r²SCAN with HSE06 band edges run on Ca2NbN3 [C2/c], point defect V_N, 8f site at (0.14, 0.44, 0.06), most favorable growth conditions for the defect (remark: further charges may be stable) finished: formation energy with Fermi level at valence band top (charge +3) = -2.89 eV, formation energy with Fermi level at valence band top (charge +2) = -2.35 eV